Calculated properties

[DFT-PBE] bcc Fe (space group Im-3m, #229): density of states within about 0.4 eV of the Fermi energy = 0.921 states/eV per atom, degree of spin polarisation around E_F = 33.39 %, largest local magnetic moment (spin contribution) = 2.205 Bohr magnetons [observed: ordered moment 2.18 μB (for Fe, spin moment, 3d plus 4s, neutron diffraction)]
[RPBE] cubic ordered Mg0.5Cd0.5Ag (space group Fm-3m, #225): density of states within about 0.4 eV of the Fermi energy = 0.275 states/eV per atom
[SCAN] CaPd3O4 (space group Pm-3n): density of states within about 0.4 eV of the Fermi energy = 0.154 states/eV per atom
[DFT-PBE] cubic Ti6AgAu (space group Fm-3m, #225): density of states within about 0.4 eV of the Fermi energy = 1.571 states/eV per atom, degree of spin polarisation around E_F = -2.27 %, largest local magnetic moment (spin contribution) = 0.194 Bohr magnetons
[LDA (VWN)] cubic Hf4CN3 (space group Pm-3m, #221): density of states within about 0.4 eV of the Fermi energy = 0.287 states/eV per atom
[AM05] C1b NiMnSb, Cu atom occupying a Ni lattice site, doped with 25% copper: density of states within about 0.4 eV of the Fermi energy = 0.325 states/eV per atom, cell spin magnetic moment = 16.96 Bohr magnetons, largest local magnetic moment (spin contribution) = 3.748 Bohr magnetons
[DFT-PBE] monoclinic SbAs4 (space group C2/m, #12), neutral As antisite on the Sb site, 30-site supercell: density of states within about 0.4 eV of the Fermi energy = 0.151 states/eV per atom
[DFT-PBEsol] trigonal Hf2Zr3TiN6 (space group P3m1, #156): density of states within about 0.4 eV of the Fermi energy = 0.334 states/eV per atom
[DFT-r2SCAN] trigonal RhPd2 (space group P-3m1, #164), neutral Rh antisite on the Pd site, 27-site supercell: density of states within about 0.4 eV of the Fermi energy = 1.639 states/eV per atom
[DFT-PBE] orthorhombic TaMo2N3 (space group Pmm2, #25): density of states within about 0.4 eV of the Fermi energy = 0.445 states/eV per atom
[DFT-PBEsol] MnCoB4 (space group Pmm2), Al substituting for Co, 1 in 4: density of states within about 0.4 eV of the Fermi energy = 0.359 states/eV per atom
[DFT (LDA)] monoclinic TiTaAl2 (space group C2/m, #12), neutral Ti monovacancy (next to 8 Al, 2 Ta and 2 Ti), 36-site supercell: density of states within about 0.4 eV of the Fermi energy = 0.638 states/eV per atom
[DFT-PBEsol] hexagonal LiMg7 (space group P-6m2, #187), neutral Mg antisite on the Li site, +0.5% biaxial strain in the (0001) plane, 48-atom supercell: density of states within about 0.4 eV of the Fermi energy = 0.390 states/eV per atom
[rev-vdW-DF2] trigonal TaWSSe3 (space group P3m1, #156), neutral W antisite on the Se site (site 1 of 3), 24-site supercell: density of states within about 0.4 eV of the Fermi energy = 0.502 states/eV per atom
[DFT-PBEsol] D022 NbAl3 (space group I4/mmm, #139), Zr atom occupying a Nb lattice site, 1 out of 9: density of states within about 0.4 eV of the Fermi energy = 0.191 states/eV per atom
[DFT-r2SCAN] triclinic Si4CGe3 (space group P1, #1), B atom occupying a C lattice site, 1 out of 4: density of states within about 0.4 eV of the Fermi energy = 0.093 states/eV per atom